[DFT-PBEsol] antifluorite Mg2Pb, biaxially strained by -0.75% in the (001) plane: lowest zone-centre optic mode frequency (negative when imaginary) = 179.8 1/cm
[DFT (LDA)] WSSe (#160), at 1 GPa: atomic volume = 17.9 A^3/atom